Calculations on the reaction In* + 3 CF3COOH(g) → In vacancy holding 3 H + In(CF3COO)3(g) at a top In atom (originally bonded to 5 O) on bare bixbyite In$_2$O$_3$(111) surface (surface area of 1.78 nm² per cell) with RPBE//r2SCAN+rVV10 (remark: r2SCAN+rVV10 missed its lab check on which materials etch) yield an overall reaction energy per atom removed of -0.59 eV.

With ωB97M-V//r2SCAN+rVV10, we obtain for the reaction In* + 3 F* + 2 CH4(g) → In vacancy + InF(CH3)2(g) + 2 HF(g) at a top In atom (originally bonded to 6 F) on InF$_3$(01$\bar{1}$2) slab (surface area of 1.17 nm² per cell) (remark: r2SCAN+rVV10 missed its lab check on which materials etch) an overall reaction energy per atom removed of 6.09 eV.

Calculations on the etch reaction HfF4(s) + 3 HCOOH(g) → HfF(HCOO)3(g) + 3 HF(g) of bulk HfF4 in C2/c with rev-vdW-DF2//r2SCAN+rVV10 (remark: only r2SCAN+rVV10 has a lab check's verdict) yield an overall reaction energy per atom removed of 2.60 eV.

With RPBE//r2SCAN+rVV10, we obtain for the etch reaction HfF4(s) + 2 CH3COOH(g) → HfF2(CH3COO)2(g) + 2 HF(g) of bulk HfF4 in C2/c (remark: only r2SCAN+rVV10 has a lab check's verdict) an overall reaction energy per atom removed of 1.08 eV.

Calculations on the reaction Al* + 3 F* + 2 CH4(g) → AlF(CH3)2(g) + 2 HF(g) at the added Al atom (originally bonded to 5 F) on α-AlF$_3$(01$\bar{1}$2) plus one AlF$_3$ unit (surface area of 1.92 nm² per cell) with r2SCAN+rVV10 (remark: this method missed its lab check on which materials etch) yield an overall reaction energy per atom removed of 7.31 eV.

Calculations on the reaction La* + 3 F* + pyridine(g) → La vacancy + LaF3(py)(g) (py = pyridine) at a top La atom (originally bonded to 9 F) on LaF$_3$(0001) slab (surface area of 1.33 nm² per cell) with RPBE//r2SCAN+rVV10 (remark: not checked against measurements) yield an overall reaction energy per atom removed of 2.24 eV.

Calculations on the reaction Hf* + 4 F* + 2 Hhfac(g) → Hf vacancy + HfF2(hfac)2(g) + 2 HF(g) at a top Hf atom (originally bonded to 6 F) on non-crystalline HfOF$_2$ (surface area of 1.39 nm² per cell) with r2SCAN+rVV10 (remark: this method missed its lab check on which materials etch; one site of one small amorphous model) yield an overall reaction energy per atom removed of 2.42 eV.

Calculations on the reaction Al* + 3 F* + 2 SiH4(g) → Al vacancy + AlH2F(g) + 2 SiH3F(g) at a top Al atom (originally bonded to 2 O and 2 F) on a-Al$_2$O$_3$ with 7.2 F/nm² (surface area of 1.11 nm² per cell) with RPBE//r2SCAN+rVV10 (remark: r2SCAN+rVV10 missed its lab check on which materials etch; one patch of a glass that a learned potential made; the surface is metastable, as it has a lower form) yield an overall reaction energy per atom removed of 2.89 eV.

Calculations on the reaction Rh* + 3 HCOOH(g) → Rh(HCOO)3(g) + 1.5 H2(g) at the added Rh atom (originally bonded to 3 Rh) on adatom on Rh(111) (surface area of 1.55 nm² per cell) with rev-vdW-DF2//r2SCAN+rVV10 (remark: not checked against measurements; its electronic state is in doubt; r2SCAN+rVV10's magnetism here may be an artefact) yield an overall reaction energy per atom removed of 0.63 eV.

With ωB97M-V//r2SCAN+rVV10, we obtain for the etch reaction NiCl2(s) + 2 C2H6(g) → Ni(C2H5)2(g) + 2 HCl(g) of crystalline NiCl$_2$ in R-3m (remark: only r2SCAN+rVV10 has a lab check's verdict) an overall reaction energy per atom removed of 6.01 eV.

With ωB97M-V//r2SCAN+rVV10, we obtain for the etch reaction MgCl2(s) + NH3(g) → MgCl(NH2)(g) + HCl(g) of crystalline MgCl$_2$ in R-3m (remark: only r2SCAN+rVV10 has a lab check's verdict) an overall reaction energy per atom removed of 4.17 eV.

With rev-vdW-DF2//r2SCAN+rVV10, we obtain for the reaction Zr* + 4 F* + HNMe2(g) → Zr vacancy + ZrF3(NMe2)(g) + HF(g) at a top Zr atom (originally bonded to already come out onto the surface, 6.4 Å from its site, and has 6 F) on fluorinated monoclinic ZrO2(-111), with 18.0 F per nm² (in a rebuilt form of the surface, 1.33 nm² cell) (remark: r2SCAN+rVV10 missed its lab check on which materials etch; the surface has many rebuilt forms, and lower ones may exist; the surface is metastable, as it has a lower form) an overall reaction energy per atom removed of 3.10 eV.